Computed values

Task: estimate the HSE06 hybrid DFT result for Ag4Al3 [R3].
Answer: formation energy from the elements -0.02 eV/atom

Q: What does r2SCAN+rVV10 give for WPt2Ni2 [C2/m] (remark: doubtful: it includes the strain energy of another functional's geometry)?
A: The formation energy from the elements is -0.21 eV/atom.